Simulation summary

* F-loss channel forming CClI⁻ in DEA to gaseous CFClI: CCSD(T)//ωB97X-D3(BJ) (remark: not checked against measurements) 0 K thermochemical threshold energy 2.23 eV
* electron-impact dissociative attachment of IrOBr4 gas forming IrOBr3 and Br⁻: CCSD(T)//ωB97X-D3(BJ) (remark: not checked against measurements; some of this molecule's thresholds have a large triples correction) 0 K thermochemical threshold energy -2.45 eV
* O-loss channel forming MoBr4⁻ in DEA to gaseous MoOBr4: CCSD(T)//ωB97X-D3(BJ) (remark: not checked against measurements; a large triples correction) 0 K thermochemical threshold energy 1.81 eV
* electron-impact dissociative attachment of SbO2F gas forming SbOF and O⁻: B2GP-PLYP-D3(BJ)//ωB97X-D3(BJ) (remark: not checked against measurements) 0 K thermochemical threshold energy 0.65 eV
* the gas-phase ion-pair formation e⁻ + HNsBu2 → CH3CH2CHNHCH(CH3)CH2CH3⁺ + CH3⁻ + e⁻, parent molecule: di-sec-butylamine: r2SCAN-D4//ωB97X-D3(BJ) (remark: not checked against measurements) 0 K thermochemical threshold energy 8.21 eV
* gas-phase OH⁺ formation via e⁻ + Re(OH)4 → Re(OH)3 + OH⁺ + 2e⁻: B2GP-PLYP-D3(BJ)//ωB97X-D3(BJ) (remark: not checked against measurements) 0 K thermochemical threshold energy 16.34 eV
* BBr3⁻ formation from gaseous BBr3(CO) by electron-induced dipolar dissociation with loss of CO⁺: ωB97M-V//ωB97X-D3(BJ) (remark: not checked against measurements) 0 K thermochemical threshold energy 13.42 eV
* gas-phase dissociative electron attachment e⁻ + ZrF4(NHMe2) → ZrF3(NHMe2) + F⁻: PBE0-D3(BJ)//ωB97X-D3(BJ) (remark: not checked against measurements) 0 K thermochemical threshold energy 3.38 eV
* the gas-phase ion-pair formation e⁻ + ZrHF3 → ZrHF2⁺ + F⁻ + e⁻: CCSD(T)//ωB97X-D3(BJ) (remark: not checked against measurements) 0 K thermochemical threshold energy 11.26 eV
* gas-phase dissociative electron attachment e⁻ + MoCp(NH2) → MoCp + NH2⁻: r2SCAN-D4//ωB97X-D3(BJ) (remark: not checked against measurements) 0 K thermochemical threshold energy 3.55 eV
* the gas-phase dissociative ionization e⁻ + EtC≡CEt → CH3CH2CC + C2H5⁺ + 2 e⁻, parent molecule: 3-hexyne: PBE0-D3(BJ)//ωB97X-D3(BJ) 0 K thermochemical threshold energy 13.46 eV
* the gas-phase ion-pair formation e⁻ + MoO2FCl → MoO2F⁺ + Cl⁻ + e⁻: CCSD(T)//ωB97X-D3(BJ) (remark: not checked against measurements; some of this molecule's thresholds have a large triples correction) 0 K thermochemical threshold energy 10.22 eV